Simulation summary

r2SCAN+SOC run on orthorhombic SrSnO3 (space group Pnma, orthorhombic) finished: bandgap (r2SCAN, SOC included) = 2.63 eV [experiment: band gap = 4.0 eV (approximate value)]
r2SCAN+SOC run on orthorhombic GaSeI (space group Pca21, orthorhombic) finished: bandgap (r2SCAN, SOC included) = 2.15 eV
r2SCAN+SOC run on NaVOF4 (space group P21/c) finished: bandgap (r2SCAN, SOC included) = 3.76 eV
r2SCAN+SOC run on orthorhombic C8H4F3NO3 (space group Pnma, orthorhombic) finished: bandgap (r2SCAN, SOC included) = 3.03 eV
r2SCAN+SOC run on SrGeS3 (space group C2/m) finished: bandgap (r2SCAN, SOC included) = 2.30 eV
r2SCAN+SOC run on BaSr7Ti8O24 (space group Pm-3m) finished: bandgap (r2SCAN, SOC included) = 2.23 eV
r2SCAN+SOC run on orthorhombic Cs2WO4 (space group Pnma, orthorhombic) finished: bandgap (r2SCAN, SOC included) = 5.53 eV
r2SCAN+SOC run on C17H12N2O4 (space group P-1) finished: bandgap (r2SCAN, SOC included) = 2.01 eV
r2SCAN+SOC run on rhombohedral Tl4Ra3O9 (space group R32, rhombohedral) finished: bandgap (r2SCAN, SOC included) = 0.00 eV
r2SCAN+SOC run on rhombohedral K5H4Br (space group R-3m, rhombohedral) finished: bandgap (r2SCAN, SOC included) = 4.02 eV
r2SCAN+SOC run on monoclinic C8H5FeNO2S (space group P21/m, monoclinic) finished: bandgap (r2SCAN, SOC included) = 2.55 eV
r2SCAN+SOC run on triclinic C12H21NO4 (space group P1, triclinic) finished: bandgap (r2SCAN, SOC included) = 5.19 eV
r2SCAN+SOC run on monoclinic C6H7BrO4 (space group P21, monoclinic) finished: bandgap (r2SCAN, SOC included) = 4.19 eV
r2SCAN+SOC run on cubic Fr2TlInCl6 (space group Fm-3m, cubic) finished: bandgap (r2SCAN, SOC included) = 2.75 eV
r2SCAN+SOC run on tetragonal InSnO2F (space group P4mm, tetragonal) finished: bandgap (r2SCAN, SOC included) = 2.00 eV
r2SCAN+SOC run on triclinic CaHf7O15 (space group P-1, triclinic) finished: bandgap (r2SCAN, SOC included) = 4.59 eV
r2SCAN+SOC run on monoclinic C14H15BrO3 (space group P21, monoclinic) finished: bandgap (r2SCAN, SOC included) = 3.07 eV
r2SCAN+SOC run on orthorhombic SrCu2GeSe4 (space group Ama2, orthorhombic) finished: bandgap (r2SCAN, SOC included) = 0.92 eV
r2SCAN+SOC run on BaSr2MoN4 (space group Pmn21) finished: bandgap (r2SCAN, SOC included) = 2.53 eV
r2SCAN+SOC run on MgCd(NO2)4·2H2O (space group C2/c) finished: bandgap (r2SCAN, SOC included) = 3.01 eV
r2SCAN+SOC run on triclinic C12H12BN8O4PbRe (space group P-1, triclinic) finished: bandgap (r2SCAN, SOC included) = 3.50 eV
r2SCAN+SOC run on TaHPo2 (space group R3m) finished: bandgap (r2SCAN, SOC included) = 0.73 eV
r2SCAN+SOC run on monoclinic C11H15FN2O5 (space group C2, monoclinic) finished: bandgap (r2SCAN, SOC included) = 3.41 eV
r2SCAN+SOC run on orthorhombic RbK2NaBr4 (space group Cmcm, orthorhombic) finished: bandgap (r2SCAN, SOC included) = 4.60 eV